formula  symmetry  method  remark  energy of formation [eV/atom]
Ti6C  Cmmm  revTPSS  -  -0.24
AgNiSn  P4/nmm  SCAN  doubtful: it includes the strain energy of another functional's geometry  0.01
In<sub>2</sub>BiPO<sub>8</sub>  Immm  GGA-PBEsol  -  -1.38
In4GaAsBi4  R3m  HSE  doubtful: it includes the strain energy of another functional's geometry  -0.09
MgBeSbH  P3m1  GGA-PBEsol  -  -0.08
NbPt<sub>2</sub>  I4/mmm  GGA-PBEsol  -  -0.68
HfW<sub>2</sub>Si<sub>6</sub>  C222  GGA-PBEsol  -  -0.45
Pd2Te2IBr3  Pm  rev-vdW-DF2  -  -0.52